{"formula": "amorphous mixed oxide of indium, gallium and zinc in the atomic proportions 1:3:2", "case": "O atom (bonded to 2 In and 2 Ga; 2.34 Å from the defect) at an O vacancy holding one H (charge +1; as H on metal; the missing O was bonded to 1 In, 1 Ga and 2 Zn; nearest metals Ga at 1.7 Å, Zn at 2.1 Å, Zn at 2.3 Å, In at 2.8 Å and Ga at 3.5 Å)", "xc": "r2SCAN", "remark": "such values missed their lab check; a learned potential made the glass", "quadrupole coupling C_Q of ¹⁷O [MHz]": 1.19, "field-gradient asymmetry η": 0.76}
{"formula": "amorphous In-Ga mixed oxide with a molar In-to-Ga ratio of 1:1", "case": "In atom (neighbours O at 2.13, 2.19, 2.20 and 2.37 Å; nearest metal Ga at 3.13 Å; 2.01 Å from the defect) with the most spin in its sphere at an O vacancy (charge +1; the missing O was bonded to 2 In and 1 Ga; nearest metals In at 2.0 Å, Ga at 3.1 Å, In at 3.1 Å, Ga at 3.2 Å and Ga at 3.2 Å)", "xc": "LAK on r2SCAN geometries", "remark": "not checked against measurements; a learned potential made the glass; the isotropic part lacks core polarization; this form is never the stable one in HSE06", "isotropic ¹¹⁵In hyperfine coupling [MHz]": 7858, "principal ¹¹⁵In hyperfine value (smallest in size) [MHz]": 7754, "principal ¹¹⁵In hyperfine value (middle in size) [MHz]": 7765, "principal ¹¹⁵In hyperfine value (largest in size) [MHz]": 8055}
{"formula": "amorphous SiO2 with 4.1 OH per nm²", "case": "bis(ethylcyclopentadienyl)ruthenium adsorbed on a full inhibitor layer of CF3COOH (bound by CF3COOH + OH* → C2O2F3* + H2O; 3.4 per nm²), 1.45 nm² cell", "xc": "transition-state theory on r2SCAN+rVV10", "remark": "not checked against measurements; crowded by its periodic images; one patch of a glass that a learned potential made; the slab has a lower form; with estimated vibrations", "Arrhenius activation energy of molecular desorption (250 °C) [eV]": 0.60, "log10 of the prefactor of molecular desorption in s⁻¹ (250 °C)": 18.2, "log10 of the rate constant of molecular desorption in s⁻¹ (150 °C)": 11.0, "log10 of the rate constant of molecular desorption in s⁻¹ (250 °C)": 12.4}
{"formula": "monoclinic Ga₂O₃", "case": "Ga-site Ag (Ag_Ga), at the Ga site with 6 O neighbors (average distance 2.00 Å), spin moment 1 μB in the +1 charge state and 2 μB in the 0 charge state", "xc": "HISS", "remark": "the host also self-traps holes; such values missed their lab check", "vertical emission energy if radiative (hole capture at charge 0) [eV]": 0.35, "vertical photoionization energy (hole release from charge +1) [eV]": 2.55}
{"formula": "non-crystalline InGaZnO₄", "case": "In atom (with a share of the trapped electrons; neighbours O at 2.17, 2.19, 2.26, 2.37 and 2.55 Å; nearest metal Ga at 2.79 Å; 3.07 Å from the defect) at interstitial H (charge -1; as a hydroxyl; nearest metals Ga at 2.6 Å, Zn at 2.6 Å, Zn at 2.8 Å, In at 2.9 Å and In at 3.1 Å)", "xc": "LAK ΔSCF on r2SCAN geometries", "remark": "not checked against measurements; a learned potential made the glass; metals trap two of the electrons, and in HSE06 such forms are almost never as stable as charge +1; without the cell's charged background, about 0.2 eV higher per unit of positive charge", "core-level In 3d binding-energy shift (relative to its element's mean in the defect-free film) [eV]": 0.00}
{"formula": "wurtzite AlN with Mg on 25% of the cation sites and Sn on 25% of the cation sites", "case": "stress-free, one quasi-random Al24Mg12Sn12N48 cell", "xc": "HSE06", "remark": "the same calculation in r2SCAN+rVV10 missed its lab check", "optical permittivity perpendicular to c": 4.75, "optical permittivity along c": 4.93}
{"formula": "post-reaction complex of the gas-phase protolysis RhCl(PF₃)₂ + HI → RhI(PF₃)₂ + HCl", "case": "spin multiplicity 1", "xc": "ωB97X-D3(BJ)", "entropy at 298 K and 1 bar relative to the separated reactants [J/(mol K)]": -148.6, "total Hirshfeld charge on the first reactant's atoms [e]": 0.12}
{"formula": "CH₃C(O)CHC(O)O on Cu(111)", "xc": "RPBE//rev-vdW-DF2", "remark": "the same calculation in rev-vdW-DF2 missed its lab check", "formation energy (against CH4(g), H2O(g) and H2(g)) [eV]": 7.28}
{"formula": "gas-phase reaction AuMe3(py) → AuMe3 + pyridine", "case": "py: pyridine", "xc": "r2SCAN-D4//PBE0-D3(BJ)", "remark": "this method missed its lab check", "bond dissociation enthalpy at 298 K [kJ/mol]": 124.5}
{"formula": "CH₂CH₂OH(a) → CHCH₂OH(a) + H(a) on the Ru(0001) facet", "xc": "r2SCAN+rVV10//rev-vdW-DF2", "remark": "the same calculation in rev-vdW-DF2 missed its lab check", "activation barrier from the adsorbed reactant [eV]": 0.36}
{"formula": "amorphous mixed oxide of indium, gallium and zinc in the atomic proportions 1:1:2", "case": "O atom (bonded to 1 Ga and 2 Zn; 2.77 Å from the defect) at interstitial H (charge -1; as H on metal; nearest metals Zn at 1.7 Å, Zn at 1.7 Å, Zn at 2.7 Å, In at 2.9 Å and Zn at 3.0 Å)", "xc": "LAK on r2SCAN geometries", "remark": "such values missed their lab check; a learned potential made the glass; usually not the lowest form at this charge", "quadrupole coupling C_Q of ¹⁷O [MHz]": 4.08}
{"formula": "dissociative electron attachment to gas-phase GeClBr₃ yielding Br⁻ and GeClBr₂", "xc": "CCSD(T)//ωB97X-D3(BJ)", "remark": "not checked against measurements", "thermochemical threshold energy at 0 K [eV]": -0.13}
{"formula": "2H-WS₂:V (P63/mmc, 12.5% W-site substitution, [V] = 2.3×10²¹ cm⁻³)", "case": "layered bulk, neutral dopants in a periodic supercell, undoped r2SCAN+rVV10 lattice parameters, without SOC", "xc": "r2SCAN on r2SCAN+rVV10 geometries", "remark": "not checked against measurements", "magnetic moment per dopant [μB]": 0.10, "magnetic moment on V [μB]": 0.08, "magnetic moment on V's neighbors [μB]": -0.01}
{"formula": "gas-phase dissociative electron attachment e⁻ + AlH2(OMe) → AlH2 + OCH3⁻", "xc": "B2GP-PLYP-D3(BJ)//ωB97X-D3(BJ)", "remark": "not checked against measurements", "thermochemical threshold energy at 0 K [eV]": 3.46}
{"formula": "Si(100)-(2×1), with one H on each dimer atom", "case": "reaction AsH3 → AsH2* + H* (opening one of the surface's Si-Si bonds), 1.18 nm² cell, gas at 10 Pa", "xc": "transition-state theory on optB88-vdW//r2SCAN+rVV10", "remark": "r2SCAN+rVV10 missed its lab check on sticking probabilities", "Arrhenius activation energy of the reaction from the adsorbed state (250 °C) [eV]": 1.71, "log10 of the rate constant of the reaction from the adsorbed state in s⁻¹ (250 °C)": -4.8, "log10 of the reverse rate constant in s⁻¹ (250 °C)": -6.7, "log10 of the reaction probability per collision (250 °C)": -17.8}
{"formula": "vacancy-compensated Mg-doped Pca2₁ Hf₀.₅Zr₀.₅O₂, Mg on 3.12% of cation sites and vacancies on 1.56% of O sites", "case": "(111) film, εxx = εyy = +2%, single SQS cell (Zr₁₆Hf₁₅MgO₆₃), lowest unconstrained switching pathway found, 32 f.u. switched", "xc": "r2SCAN+rVV10", "remark": "the saddle is unconfirmed", "volume per cation site (at the transition state) [Å³]": 33.81, "calculated band gap (at the transition state) [eV]": 4.55}
{"formula": "gaseous SiH3CH3", "case": "10 Pa in N₂ carrier gas at 100 Pa", "xc": "unimolecular rate theory on PBE0-D3(BJ)", "remark": "the same calculation in ωB97M-V missed its lab check on main-group rates", "log10 of the total one-step unimolecular decomposition rate in s⁻¹ (100 °C)": -20.2, "log10 of the total one-step unimolecular decomposition rate in s⁻¹ (200 °C)": -12.9, "log10 of the total one-step unimolecular decomposition rate in s⁻¹ (300 °C)": -8.2, "log10 of the total one-step unimolecular decomposition rate in s⁻¹ (400 °C)": -4.9, "temperature at which the total one-step unimolecular decomposition rate reaches 0.01 s⁻¹ [°C]": 520}
{"formula": "Mo(110) slab with a p(2×1) array of O adatoms in threefold-coordinated hollows (½ monolayer)", "case": "C atom (bonded to H, 2 C and Ru; one of 4 alike) of intact adsorbed tricarbonyl(1,3-cyclohexadiene)ruthenium, adsorbate coverage of 0.89 per nm²", "xc": "r2SCAN+rVV10", "remark": "at best metastable, as a reacted form is lower", "bond length C-H [Å]": 1.08, "shortest bond length C-C [Å]": 1.41, "longest bond length C-C [Å]": 1.43, "bond length C-Ru [Å]": 2.20, "height above the adsorbate-free surface's top heavy atom [Å]": 2.8}
{"formula": "vacancy-compensated Sr-doped Pca2₁ HfO₂, Sr on 6.25% of cation sites and vacancies on 3.12% of O sites", "case": "(111) film, εxx = εyy = -2%, single SQS cell (Hf₃₀Sr₂O₆₂)", "xc": "LDA", "remark": "not checked against measurements", "lattice constant a [Å]": 5.169, "lattice constant b [Å]": 4.955, "lattice constant c [Å]": 5.027}
{"formula": "SiHCl₃ on clean CoSi₂(111) with a Si-Co-Si trilayer termination", "case": "coverage 0.91 per nm², reacted: split into SiCl2 (on Co and Si), H (on Si) and Cl (on Co and Si), 1 Si-H and 1 Si-Cl bonds opened", "xc": "r2SCAN+rVV10", "remark": "not checked against measurements; other products may be lower", "reactive adsorption energy from the gas (negative if exothermic) [eV]": -1.45}
{"formula": "clean (110) surface of tungsten", "case": "reaction Hf(OiPr)4 → C12H27HfO4* + H* (by C-H scission; Hf(OiPr)4 = tetraisopropoxohafnium) at a full inhibitor layer of butanethiol (bound by BuSH → C4H9* + S* + ½ H2; 2.7 per nm²), 1.48 nm² supercell, gas pressure 10 Pa", "xc": "transition-state theory on rev-vdW-DF2//r2SCAN+rVV10", "remark": "not checked against measurements; an unconfirmed saddle; with estimated vibrations", "log10 of the reverse rate constant in s⁻¹ (250 °C)": 1.8, "log10 of the reaction probability per collision (250 °C)": -14.5}
{"formula": "gaseous Mo(cod)(CO)", "case": "name: carbonyl(1,5-cyclooctadiene)molybdenum", "xc": "B2GP-PLYP-D3(BJ)//ωB97X-D3(BJ)", "remark": "not checked against measurements; spin-contaminated", "adiabatic electron affinity [eV]": 0.73, "anion vertical detachment energy [eV]": 1.29}
{"formula": "beta-Si3N4", "sg": "P63/m", "case": "interstitial Ti, charge +1, spin 3/2, about S6 symmetry, nucleus: Si with 4 N at 1.73 to 1.74 Å, 5.75 Å from the atom with the most spin, mean of 6 alike", "xc": "HSE06", "remark": "the isotropic part lacks core polarization", "principal ²⁹Si hyperfine value (smallest in size) [MHz]": -0.23, "principal ²⁹Si hyperfine value (middle in size) [MHz]": -0.26, "principal ²⁹Si hyperfine value (largest in size) [MHz]": -0.54}
{"formula": "aqueous conversion of [Sn(C2O4)(H2O)2] (distorted seesaw, singlet, ligand bound by 2 carboxyl O) to [Sn(C2O4)(H2O)3] (square pyramidal, singlet, ligand bound by 2 carboxyl O)", "case": "balanced by liquid water; ligand, in any protonation state: oxalate", "xc": "ωB97M-V/SMD//B3LYP-D4 with no outer waters", "remark": "not checked against measurements", "standard Gibbs energy change at 25 °C [kJ/mol]": 7.3}
{"formula": "am-Al₂O₃ with a surface F concentration of 7.2 at./nm²", "case": "C atom (in CH3; bonded to 3 H, and to Al of the surface) of reacted GaMe3 (split into C2H6Ga (on F) and CH3 (on Al)), adsorbate coverage of 0.90 per nm²", "xc": "HSE06 ΔSCF on r2SCAN+rVV10 geometries", "remark": "its lab check passed, but had no case like this; one small patch, and a learned potential made the glass; the surface is metastable, as it has a lower form; other products may be lower", "core-level C 1s binding energy (from the vacuum level of the adsorbate-free surface, calibrated to one measured line) [eV]": 289.89}
{"formula": "ZrNi2Al5", "sg": "I4/mmm", "case": "(001) top surface, current along [100], single crystal with fully diffuse surfaces", "xc": "r2SCAN + a Boltzmann size-effect model", "remark": "not checked against measurements; its bulk resistivity comes from a calculation that missed its lab check", "square-wire resistivity at 295 K (5 nm wide) [μΩ cm]": 34.1, "square-wire resistivity at 295 K (10 nm wide) [μΩ cm]": 22.6, "square-wire resistivity at 295 K (20 nm wide) [μΩ cm]": 16.7}
{"formula": "wurtzite CoO(0001) with 5.7 bridging OH per nm² (a model of cobalt's native oxide)", "case": "bis(ethylcyclopentadienyl)ruthenium adsorbed on a full inhibitor layer of butanethiol (bound by BuSH + OH* → C4H9S* + H2O; 5.7 per nm²), 1.40 nm² cell, gas at 10 Pa", "xc": "transition-state theory on rev-vdW-DF2//r2SCAN+rVV10", "remark": "not checked against measurements; this method nearly closes the oxide's gap; with estimated vibrations", "log10 of the equilibrium fractional coverage by the intact molecule, ignoring reactions (250 °C)": -10.9}
{"formula": "Pd in place of one Al atom 2.8 Å below the Al-terminated RuAl(100) surface", "xc": "r2SCAN+rVV10 on rescaled rev-vdW-DF2 geometries", "remark": "the same calculation in rev-vdW-DF2 missed its lab check on pure metals", "substitution energy (Pd taken from solid Pd, Al returned to solid Al) [eV]": 2.27, "segregation energy (from the like site 5.8 Å deep, negative if this site is favored) [eV]": -0.24}
{"formula": "N(CH₃)₂/t-MoSi₂(112) (Si-terminated)", "xc": "rev-vdW-DF2", "shortest bond from adsorbate N to surface Si [Å]": 1.73, "longest C-H bond length within the adsorbate [Å]": 1.11, "C-N bond length within the adsorbate [Å]": 1.45}
{"formula": "transition state of the gas-phase abstraction Ru(C2H5)Cp(CO)2 + CH3 → Ru(C2H4)Cp(CO)2 + CH4", "case": "on the doublet potential energy surface", "xc": "ωB97X-D3(BJ)", "C-H distance (breaking bond) [Å]": 1.29, "C-H Mayer bond order (breaking bond)": 0.58, "C-H distance (forming bond) [Å]": 1.42, "C-H Mayer bond order (forming bond)": 0.48}
{"formula": "gas-phase ion-pair formation e⁻ + Al(NMe2)3 → Al(NMe2)2⁺ + NMe2⁻ + e⁻", "xc": "r2SCAN-D4//ωB97X-D3(BJ)", "remark": "not checked against measurements", "thermochemical threshold energy at 0 K [eV]": 9.66}
{"formula": "bare IrO2(110)", "case": "etch step CH3F(g) → CH3 (on 1 O) + F (on 1 Ir) (CH3F breaking its C-F bond), 1.20 nm² cell", "xc": "rev-vdW-DF2//r2SCAN+rVV10", "remark": "not checked against measurements", "adsorption energy before reaction (negative if bound) [eV]": -0.89, "reaction energy (from the separated reactants to the product) [eV]": -2.17}